First-principles data

Task: estimate the r2SCAN meta-GGA result for Ir₂MnReHf₄(01-18) surface in R-3m, no. 166 (no spin).
Answer: surface energy per unit area 2.6 J/m2

Task: estimate the r2SCAN+rVV10 result for PtSrBa(0001) surface in R-3m, no. 166 (another cut).
Answer: surface energy per unit area 0.3 J/m2

Q: What does r2SCAN meta-GGA give for Ag₁₅Ge₂P₁₅N₃₂(001) surface in P1, no. 1 (remark: perhaps lowered by a distortion)?
A: The surface energy per unit area is 1.9 J/m2.

Q: What does r2SCAN+rVV10 give for the (01-11) surface of Ge3Si5 in P-3m1?
A: The surface energy per unit area is 1.4 J/m2.

Task: estimate the r2SCAN+rVV10 result for Ag₂Te₂Se(110) surface in R-3m, no. 166.
Answer: surface energy per unit area 0.4 J/m2

Task: estimate the r2SCAN meta-GGA result for Zr₇Na₂N₁₀(100) surface in C2/m, no. 12.
Answer: surface energy per unit area 1.1 J/m2

Q: What does r2SCAN meta-GGA give for the (001) surface of ZrVGe in I4/mmm?
A: The surface energy per unit area is 1.8 J/m2.

Task: estimate the r2SCAN+U result for MnCaTeO₆(10-11) surface in P312, no. 149 (remark: may be polar).
Answer: surface energy per unit area 1.2 J/m2

Task: estimate the r2SCAN meta-GGA result for Au₂Rh₂Ti₃(001) surface in I4/mmm, no. 139.
Answer: surface energy per unit area 0.9 J/m2

Task: estimate the r2SCAN meta-GGA result for ZrBeI₆(13-1) surface in Cm, no. 8.
Answer: surface energy per unit area 0.1 J/m2

Q: What does r2SCAN+rVV10 give for In₁₃GdSe₂₁(0001) surface in P3, no. 143?
A: The surface energy per unit area is 0.2 J/m2.

Q: What does r2SCAN meta-GGA give for MoWMg₂N₄(102) surface in Pbcm, no. 57?
A: The surface energy per unit area is 2.8 J/m2.

Task: estimate the r2SCAN+rVV10 result for tetraselenium tetranitride(11-2) surface in C2/c, no. 15.
Answer: surface energy per unit area 0.2 J/m2

Q: What does r2SCAN meta-GGA give for Be₃Cu₂Ni(10-13) surface in P-3m1, no. 164 (no spin)?
A: The surface energy per unit area is 2.2 J/m2.

Q: What does r2SCAN meta-GGA give for the (100) surface of Nb2Ni5Cu in Pmm2 (no spin)?
A: The surface energy per unit area is 2.3 J/m2.

Q: What does r2SCAN meta-GGA give for RuCo₉Fe₂(20-21) surface in P-3m1, no. 164?
A: The surface energy per unit area is 2.5 J/m2.